Calculations on CuAgP2N4 [I-4] with MACE-MPA-0 (machine-learned potential) yield a cell volume per atom of 10 Å3/atom. Calculations on SrCuTeO6 [P-31c] (+2.4% biaxial strain in the (0001) plane) with MGGAC yield a N(E) within ~0.4 eV of EF of 0.494 states/eV per atom. With r2SCAN meta-GGA, we obtain for In₃Fe₂Mn [P4/mmm] (remark: not the ground state; doubtful: it relaxed to a cell whose proportions differ from the given one's by over 8%) an incompressibility of 85 GPa. With PET-OMat-S (machine-learned potential), we obtain for Cu₃DyB₂ [P6/mmm] (remark: without LO-TO splitting) an ω_max(Γ) of 406 cm^-1. With MACE-MPA-0 (machine-learned potential), we obtain for SnTi₃N [Cmcm] a lowest zone-center optical phonon frequency (negative if imaginary) of 82.26 cm^-1. Calculations on Al₅N₃PAs [Imm2] ((010) biaxial strain, ε = +1%) with PET-OMat-S (machine-learned potential) yield a cell volume per atom of 15 Å3/atom. Calculations on PbZnCu₂S₂Se₂ [Fmm2] with BEEF-vdW yield a calculated energy gap of 0.0 eV. With r2SCAN meta-GGA, we obtain for PdSiSe [Pca2₁] a calculated Eg^dir of 0.692 eV.